Computed values

Task: estimate the HSE06-D3(BJ)//r2SCAN+rVV10 result for the reaction O-H* + Hf(NMe2)4 → O-Hf(NMe2)3* + HNMe2 (Hf(NMe2)4 = tetrakis(dimethylamido)hafnium) at a full inhibitor layer of 3-hexyne (bound by hexyne + H* → C6H11*; 2.8 per nm²), less one molecule per cell, on OH-covered wurtzite CoO(0001) (5.7 bridging OH/nm²) as a model for the native oxide on Co (1.40 nm² of surface per supercell) (remark: not checked against measurements).
Answer: reaction energy from the separated reactants to the adsorbed products -1.66 eV

Q: What does ωB97M-V//r2SCAN+rVV10 give for tetrakis(dimethylamido)hafnium adsorbed on a full inhibitor layer of (dimethylamino)trimethylsilane (bound by SiMe3(NMe2) + H* → SiC3H9* + C2H7N; 3.1 per nm²) on OH-terminated monoclinic HfO2(-111) (2.3 terminal and 2.3 bridging OH nm⁻²) (1.31 nm² of surface per supercell) (remark: not checked against measurements)?
A: The molecular ΔE_ads (negative for binding) is -0.76 eV.

Q: What does r2SCAN+rVV10 give for HfCl4 adsorbed on a full inhibitor layer of butyltrihydroxysilane (bound by Si(nBu)(OH)3 → SiC4H11O3* + ½ H2; 5.1 per nm²) on clean (0001) facet of Ru (1.57 nm² of surface per supercell) (remark: not checked against measurements)?
A: The molecular ΔE_ads (negative for binding) is -0.37 eV.

Task: estimate the transition-state theory on optB88-vdW//r2SCAN+rVV10 result for the reaction O-H* + Ru(EtCp)(NC4H4) → O-Ru(NC4H4)* + EtCpH (Ru(EtCp)(NC4H4) = (ethylcyclopentadienyl)(pyrrolyl)ruthenium) on methyl-terminated amorphous SiO2 with residual OH (2.8 Si-CH3 and 1.4 OH per nm²), a model of SiOCH (supercell area 1.45 nm², p_gas = 10 Pa) (remark: r2SCAN+rVV10 missed its lab check on sticking probabilities; a lower path may exist; one patch of a glass that a learned potential made; the slab may have a lower form).
Answer: log10 of the first-order rate constant for reaction of the adsorbed species, in s⁻¹, at 250 °C -8.9

Q: What does optB88-vdW//r2SCAN+rVV10 give for the reaction [I]* + Ru(EtCp)2 → EtCp* + [I]Ru(EtCp)* (Ru(EtCp)2 = bis(ethylcyclopentadienyl)ruthenium) at a full inhibitor layer of iodoethane (bound by EtI → C2H5* + I*; 1.7 per nm²), less one molecule per cell, on bare TiN(100) (1.78 nm² cell) (remark: not checked against measurements)?
A: The ETS − E(separated reactants) is 0.33 eV, the activation barrier relative to the adsorbed state is 1.95 eV, the reaction energy from the separated reactants to the adsorbed products is -0.37 eV and the ΔE_rxn (separated reactants → separated products) is 1.74 eV.

Task: estimate the r2SCAN+rVV10 result for Mo(CO)6 adsorbed on a full inhibitor layer of trimethoxy(phenyl)silane (bound by SiPh(OMe)3 + H* → SiC8H11O2* + CH4O; 1.8 per nm²) on a-Al2O3 (7.2 OH/nm²) (1.11 nm² of surface per supercell) (remark: not checked against measurements; one patch of a glass that a learned potential made; the slab has a lower form).
Answer: molecular ΔE_ads (negative for binding) -0.61 eV

Q: What does transition-state theory on optB88-vdW//r2SCAN+rVV10 give for MoO2Cl2 adsorbed on a full inhibitor layer of acetic acid (bound by AcOH → C2H3O2* + ½ H2; 6.7 per nm²), less one molecule per cell, on clean (111) facet of Cu (supercell area 1.48 nm², p_gas = 10 Pa) (remark: not checked against measurements; a small barrier may precede the bound state; the inhibitors move aside, over an unknown barrier; with estimated vibrations)?
A: The log10(θ) at adsorption-desorption equilibrium for the intact molecule, 400 °C, reactions ignored is -5.0.

Task: estimate the r2SCAN+rVV10 result for MoCl5 adsorbed on a full inhibitor layer of (dimethylamino)trimethylsilane (bound by SiMe3(NMe2) + H* → SiC3H9* + C2H7N; 2.7 per nm²), less one molecule per cell, on amorphous MoO3 with an OH density of 4.1 nm⁻², as a model of native Mo oxide (1.46 nm² of surface per supercell) (remark: one patch of a glass that a learned potential made).
Answer: minimum Mo(molecule)–O(surface) distance 2.17 Å, vertical distance of the precursor's Mo above the undisturbed layer's highest heavy atom -1.4 Å and net Bader charge on the adsorbed molecule -0.06 e

Q: What does transition-state theory on optB88-vdW//r2SCAN+rVV10 give for the reaction Mo(MeCp)(CO)2(NO) → Mo(MeCp)(CO)(NO)* + CO (Mo(MeCp)(CO)2(NO) = dicarbonyl(methylcyclopentadienyl)(nitrosyl)molybdenum) on a-Ta2O5 (4.7 OH/nm²) (supercell area 1.27 nm², p_gas = 10 Pa) (remark: r2SCAN+rVV10 missed its lab check on sticking probabilities; one patch of a glass that a learned potential made; other bonds change too; the slab has a lower form; with estimated vibrations)?
A: The log10 of the first-order rate constant for reaction of the adsorbed species, in s⁻¹, at 250 °C is -1.4.

Task: estimate the optB88-vdW//r2SCAN+rVV10 result for the reaction RuCp2 → C10H9Ru* + H* (by C-H scission, on the surface's metal atoms; RuCp2 = bis(cyclopentadienyl)ruthenium) on W(110) + (2×1)-O(3-fold hollow) at θ = 1/2 (1.13 nm² of surface per supercell) (remark: not checked against measurements).
Answer: reaction energy from the separated reactants to the adsorbed products -0.87 eV

Q: What does transition-state theory on rev-vdW-DF2//r2SCAN+rVV10 give for the reaction N-H* + Hf(NEtMe)4 → N-Hf(NEtMe)3* + HNEtMe (Hf(NEtMe)4 = tetrakis(ethylmethylamido)hafnium) on amorphous Si3N4 bearing 4.3 fluorine atoms and 4.3 NH groups per square nanometer (supercell area 1.16 nm², p_gas = 10 Pa) (remark: this method missed its lab check on sticking probabilities; crowded by its periodic images; its edge-sharing tetrahedra may be unusually reactive; one patch of a glass that a learned potential made; the slab has a lower form; with estimated vibrations)?
A: The Arrhenius activation energy of the reaction from the adsorbed state at 250 °C is 0.47 eV, the log10 of the first-order rate constant for reaction of the adsorbed species, in s⁻¹, at 250 °C is 9.0, the log10(k_−1/s⁻¹) for the reverse step at 250 °C is 4.6 and the log10 of the probability of reaction per gas-surface collision at 250 °C is -3.6.

Task: estimate the rev-vdW-DF2//r2SCAN+rVV10 result for the reaction MoO2Cl2 → MoO2Cl* + Cl* at a full inhibitor layer of butanethiol (bound by BuSH + OH* → C4H9S* + H2O; 5.8 per nm²), less one molecule per cell, on hexagonal-phase La2O3(0001) hydroxylated to 10.0 OH groups/nm² (1.20 nm² of surface per supercell) (remark: not checked against measurements; the slab has a lower form; the surface has many forms, and lower ones may exist; the top may be a constrained point on the way into the layer; the top of the way in, as none of the reaction's own was located).
Answer: ETS − E(separated reactants) -0.22 eV and transition-state destabilization by the inhibitor (positive if raised), inhibited minus uninhibited surface at their respective best sites 2.44 eV

Task: estimate the transition-state theory on optB88-vdW//r2SCAN+rVV10 result for the reaction MoF6 → MoF5* + F* (opening one of the surface's Si-Ge bonds) on H-terminated Si0.5Ge0.5(100)-(2×1) (one H per dimer atom) (supercell area 1.22 nm², p_gas = 10 Pa) (remark: r2SCAN+rVV10 missed its lab check on sticking probabilities; a spin crossing wasn't calculated; an electron probably moves on adsorption; from a constrained structure, not a true saddle; its electronic state is in doubt; one random arrangement of the alloy; the path was followed in a higher electronic state; with estimated vibrations).
Answer: log10 of the first-order rate constant for reaction of the adsorbed species, in s⁻¹, at 250 °C 1.5

Task: estimate the transition-state theory on rev-vdW-DF2//r2SCAN+rVV10 result for the reaction O-H* + Ru(EtCp)2 → O-Ru(EtCp)* + EtCpH (Ru(EtCp)2 = bis(ethylcyclopentadienyl)ruthenium) on Cu native-oxide surrogate, Cu2O(100) with 5.6 bridging OH per square nanometer (supercell area 1.43 nm², p_gas = 10 Pa) (remark: this method missed its lab check on sticking probabilities).
Answer: log10 of the first-order rate constant for reaction of the adsorbed species, in s⁻¹, at 250 °C -7.1

Q: What does transition-state theory on r2SCAN+rVV10 give for the reaction O-H* + Hf(NMe2)4 → O-Hf(NMe2)3* + HNMe2 (Hf(NMe2)4 = tetrakis(dimethylamido)hafnium) at a full inhibitor layer of bis(dimethylamino)dimethylsilane (bound by SiMe2(NMe2)2 + H* → SiC4H12N* + C2H7N; 1.9 per nm²) on native-oxide model for ruthenium consisting of a disordered RuO2 layer on Ru(0001) with 3.8 OH per square nanometre (supercell area 1.57 nm², p_gas = 10 Pa) (remark: not checked against measurements; from a constrained structure, not a true saddle; one patch of a glass that a learned potential made; the top may be a constrained point on the way into the layer; with estimated vibrations)?
A: The log10 of the net rate per site in s⁻¹ at 150 °C, ignoring competing reactions is -1.8, the log10 of the net rate per site in s⁻¹ at 250 °C, ignoring competing reactions is -2.5 and the log10 of the net rate per site in s⁻¹ at 350 °C, ignoring competing reactions is -2.9.

Task: estimate the r2SCAN+rVV10 result for the reaction C5H14NSi* → CH2* + C4H12NSi* at a full inhibitor layer of (dimethylamino)trimethylsilane (bound by SiMe3(NMe2) → SiC5H14N* + ½ H2; 0.9 per nm²) on NiSi(010) without adsorbates, in the Pnma convention that takes b as the shortest axis (1.13 nm² of surface per supercell) (remark: this method missed its lab check on layers' densities and losses; the products may lie far above their lowest places; the slab has a lower form).
Answer: E_rxn, adsorbed final state 1.13 eV